Task: estimate the DFT-PBEsol result for the (100) surface plane of Au2Cu2SnBi (space group #107) (t_film = 8.4 Å).
Answer: surface energy per unit area 0.90 J/m²

Q: What does DFT-HSE06 give for the (010) surface plane of BaWN3 (space group #12) (t_film = 3.9 Å)?
A: The surface energy per unit area is 0.68 J/m².

Q: What does DFT-r2SCAN give for the (001) surface plane of PbTe2 (space group #58) (t_film = 9.5 Å)?
A: The surface energy per unit area is 0.18 J/m².

Q: What does DFT-HSE06 give for the (010) surface plane of Y2IrSi (space group #38) (t_film = 4.1 Å) (remark: doubtful: it includes the strain energy of another functional's geometry)?
A: The surface energy per unit area is 1.36 J/m².

Task: estimate the PET-MAD-S 1.6 (machine-learned potential) result for the (0001) surface plane of BaMo3Te3 (space group #176) (t_film = 6.8 Å).
Answer: surface energy per unit area 0.87 J/m²

Q: What does SevenNet-0 (machine-learned potential) give for the (100) surface of NaAuO2 (space group Cmcm) (9.0 Å film)?
A: The surface energy per unit area is 0.18 J/m².

Task: estimate the SG4 result for the (100) surface plane of Cs2OsO2Cl4 (space group #139) (t_film = 14.4 Å) (remark: doubtful: it includes the strain energy of another functional's geometry).
Answer: surface energy per unit area 0.07 J/m²

Q: What does DFT-PBEsol give for the (010) surface plane of Ti5VRh6 (space group #71) (t_film = 10.3 Å)?
A: The surface energy per unit area is 2.82 J/m².

Q: What does DFT-HSE06 give for the (100) surface plane of MgHfBi (space group #129) (t_film = 6.5 Å) (remark: doubtful: it includes the strain energy of another functional's geometry)?
A: The surface energy per unit area is 1.13 J/m².

Q: What does DFT-HSE06 give for the (100) surface plane of SrCuGaN (space group #129) (t_film = 7.5 Å) (remark: doubtful: it includes the strain energy of another functional's geometry)?
A: The surface energy per unit area is 0.91 J/m².

Task: estimate the PET-OMAD-S (machine-learned potential) result for the (100) surface plane of ordered Cd0.8Zn0.2Te (space group #82) (t_film = 5.1 Å).
Answer: surface energy per unit area 0.40 J/m²

Q: What does DFT-r2SCAN give for the (110) surface of Ag2CdSiSe2Te2 (space group Fmm2) (15.1 Å film)?
A: The surface energy per unit area is 0.34 J/m².

Q: What does PET-MAD-S 1.6 (machine-learned potential) give for the (11-20) surface plane of Hf4GePN2 (space group #187) (t_film = 6.6 Å)?
A: The surface energy per unit area is 2.05 J/m².

Task: estimate the DFT-PBEsol result for the (010) surface plane of Sc3NiZn2 (space group #65) (t_film = 20.6 Å).
Answer: surface energy per unit area 1.50 J/m²

Task: estimate the DFT-PBEsol result for the (101) surface plane of K2OsO2Cl4 (space group #139) (t_film = 21.7 Å).
Answer: surface energy per unit area 0.05 J/m²

Q: What does DFT-PBEsol give for the (010) surface plane of ordered Hf0.5Zr0.5N (space group #59) (t_film = 9.0 Å)?
A: The surface energy per unit area is 1.75 J/m².

Task: estimate the PET-OMat-S (machine-learned potential) result for the (11-20) surface plane of La6Co2Pd (space group #162) (t_film = 13.9 Å).
Answer: surface energy per unit area 0.65 J/m²

Task: estimate the DFT-r2SCAN result for the (100) surface plane of orthorhombic VIr (t_film = 11.5 Å).
Answer: surface energy per unit area 3.46 J/m²

Task: estimate the DFT-HSE06 result for the (111) surface of Te (space group Pm-3m) (10.9 Å film) (remark: doubtful: it includes the strain energy of another functional's geometry).
Answer: surface energy per unit area 0.19 J/m²

Task: estimate the DFT (LDA) result for the (110) surface plane of Ni3Cu (space group #123) (t_film = 8.7 Å) (remark: doubtful: it includes the strain energy of another functional's geometry).
Answer: surface energy per unit area 2.67 J/m²

Q: What does mBEEF give for the (100) surface plane of Ta4Ru (space group #87) (t_film = 10.8 Å) (remark: doubtful: it includes the strain energy of another functional's geometry)?
A: The surface energy per unit area is 2.78 J/m².

Task: estimate the DFT-r2SCAN result for the (010) surface plane of Mn5Ga6 (space group #71) (t_film = 9.2 Å).
Answer: surface energy per unit area 1.41 J/m²

Q: What does DFT-PBEsol give for the (110) surface plane of monoclinic wolframite scandium orthoniobate (t_film = 11.0 Å)?
A: The surface energy per unit area is 1.40 J/m².

Task: estimate the DFT-r2SCAN result for the (100) surface plane of CoPt2Cu4 (space group #71) (t_film = 4.0 Å).
Answer: surface energy per unit area 1.98 J/m²

Q: What does DFT-r2SCAN give for the (101) surface of Rh5Pd (space group P4/mmm) (10.4 Å film)?
A: The surface energy per unit area is 2.37 J/m².

Q: What does DFT (LDA) give for the (001) surface plane of Cs2BaI4 (space group #12) (t_film = 9.3 Å) (remark: doubtful: it includes the strain energy of another functional's geometry)?
A: The surface energy per unit area is 0.13 J/m².

Q: What does r²SCAN+rVV10 give for the (11-20) surface plane of PdPbF6 (space group #166) (t_film = 3.7 Å)?
A: The surface energy per unit area is 0.36 J/m².

Q: What does MS-B86bl give for the (10-10) surface plane of Mg3La3Au2In (space group #189) (t_film = 6.5 Å) (remark: doubtful: it includes the strain energy of another functional's geometry)?
A: The surface energy per unit area is 0.98 J/m².

Task: estimate the PBEsol+D3(BJ) result for the (010) surface plane of LiCaGaN2 (space group #14) (t_film = 13.8 Å) (remark: doubtful: it includes the strain energy of another functional's geometry).
Answer: surface energy per unit area 1.98 J/m²

Task: estimate the DFT-PBEsol result for the (001) surface of CsHS2O7 (space group P-1) (8.6 Å film).
Answer: surface energy per unit area 0.12 J/m²

Q: What does r²SCAN+rVV10 give for the (110) surface of Mg2Cr2O7 (space group C2/m) (9.9 Å film)?
A: The surface energy per unit area is 0.76 J/m².

Task: estimate the sX-LDA result for the (10-10) surface plane of Rb2NaP (space group #194) (t_film = 9.1 Å) (remark: doubtful: it includes the strain energy of another functional's geometry).
Answer: surface energy per unit area 0.40 J/m²